formula & symmetry & method & direct absorption onset at α = 1 μm⁻¹ [eV] & calculated excess of the optical onset over the energy gap [eV] & direct absorption onset at α = 10 μm⁻¹ [eV] & direct optical absorption coefficient α at λ = 589 nm [per μm] & theoretical maximum power conversion efficiency of a 0.5 μm thick solar cell from direct absorption [%] \\
\hline
KSrNb2O6F & Immm & r2SCAN shifted to the HSE06 gap & 4.21 & 0.81 & 4.42 & 0.00 & 0.0 \\